- Co5Al4Pb (space group P4/mmm): PBEsol+DMFT maximum PM-phase persistent d-shell moment 0.268 μB, max. instantaneous d moment 1.356 μB, quasiparticle mass renormalization 1.510
- AgAlCd2Se4 (space group Cm): PET-OMAD-S (machine-learned potential) formation energy -0.52 eV per atom
- Ga2Pt4ScTa (space group P-6m2), at a pressure of 9 GPa: r²SCAN a-axis lattice constant 4.192 Å, lattice constant c 8.385 Å, density 14.91 g/cm^3, average nearest-neighbour interatomic distance 2.584 Å, smallest first-neighbour distance of platinum 2.495 Å, first-shell Pt bond distance (max.) 2.881 Å
- MgO3V (space group R-3), ferromagnetic: HSE06 maximum spin magnetic moment on a single atom 0.822 μB
- 6R-S2Ta (space group R3m), under uniaxial strain of -2.4% in the [1-100] direction, other dimensions fixed: r2SCAN+D3(BJ) average nearest-neighbour interatomic distance 2.446 Å, smallest first-neighbour distance of tantalum 2.444 Å, first-shell Ta bond distance (max.) 2.467 Å
- C10H10Au2Cl2N2Se2 (space group P-1): rVV10 bulk elastic modulus 15 GPa
- L12 Ni3Sn (space group Pm-3m): SevenNet-0 (machine-learned potential) bulk elastic modulus 172 GPa
- SrAuGe2 (space group Cmcm): PET-MAD-S 1.6 (machine-learned potential) volume 22.9 Å3/atom
- Bi2PbSn (space group I-42d): HSE06 computed energy gap 0.00 eV
- CsPdRbSi2 (space group P3m1): r²SCAN directionally averaged hole effective mass (harmonic mean) 0.607 mₑ, polycrystalline shear modulus in the Voigt-Reuss-Hill approximation 7.86 GPa, Hill-averaged Young's modulus 20.74 GPa, elastic tensor component C11 18.63 GPa, elastic tensor component C12 10.39 GPa
- C6FeGe2P6 (space group P-31m): LDA (remark: doubtful) directionally averaged hole effective mass (harmonic mean) 1.175 mₑ
- MgPbZn4Te6 (space group P3m1): LDA+SOC computed energy gap 0.36 eV